DFT results

ordered Ta0.5Nb0.5VAl (Imm2, #44) | optB86b-vdW | density of states within about 0.4 eV of the Fermi energy: 0.877 states/eV per atom
WRe2S2Se4 (Cm, #8) | PET-OMat-S+D3(BJ) (machine-learned potential) | volume: 19.1 A^3/atom
MgZnSeTe (R3m), -0.8% biaxial strain in the (0001) plane | DSH | calculated minimum vertical band gap: 2.863 eV
scheelite strontium tungsten oxide, ε_[110] = +0.8%, uniaxial | DFT-r2SCAN | lowest zone-center optical phonon frequency (negative if imaginary): 75.73 1/cm | direction-averaged optical dielectric constant: 3.338 | orientationally averaged refractive index in the long-wavelength limit: 1.827; vs experiment: unstrained SrWO4 (scheelite, I41/a): refractive index 1.9267 (single crystal, at 435.8 nm, in the basal plane, minimum deviation prism)
AgAuAl2O4 (P-6m2, #187), at a pressure of 2.5 GPa | DFT-PBEsol | lowest zone-center optical phonon frequency (negative if imaginary): 59.07 1/cm | average lattice thermal conductivity at 300 K: 40.99 W/m-K | phonon thermal conductivity κph in the plane normal to c at 300 K: 47.89 W/m-K | c-axis lattice thermal conductivity at 300 K: 27.19 W/m-K | mean κ_lat of the monoisotopic crystal at T = 300 K: 41.27 W/m-K
ordered YGa0.5Al0.5 (P4/mmm, #123) | HSE12s | elastic modulus C13: 52.98 GPa | elastic modulus C33: 88.09 GPa | elastic modulus C44: 63.25 GPa | Poisson's ratio (Voigt–Reuss–Hill average): 0.249 | longitudinal sound speed in the polycrystalline material: 4.893 km/s | S-wave velocity of the polycrystalline material: 2.828 km/s
ordered In0.5Al0.25Ga0.25As0.5Sb0.5 (Pm, #6), biaxial ε∥ = +1.5%, (001) plane | QSGW | calculated minimum vertical band gap: 0.668 eV
GaBP2 (P-4m2, #115), biaxial ε∥ = -1.2%, (110) plane | DFT (LDA) | strain energy: 3.307 meV/atom | mean in-plane stress σ∥ (positive = tensile): -2.952 GPa
RuAg4 (R-3m, #166), cell parameters taken from RuPt4 | PBEsol+DMFT | largest lasting magnetic moment of any d shell in the paramagnetic regime: 0.519 μB | largest instantaneous d-shell moment m_inst: 1.644 μB | QP mass enhancement: 1.406
Na3ClBr2 (P-3m1, #164) | DFT-HSE06 (remark: without LO-TO splitting) | highest phonon wavenumber at q = 0 (without LO–TO splitting): 211 1/cm
ordered In0.5Ga0.5S0.25Te0.75 (P3m1, #156) | HSE06+D3(BJ) | calculated minimum vertical band gap: 0.938 eV | directional harmonic mean hole mass ⟨1/mh*⟩⁻¹: 0.208 mₑ
Ru2CuAl3 (Amm2) | DFT-PBEsol | lowest zone-center optical phonon frequency (negative if imaginary): 90.56 1/cm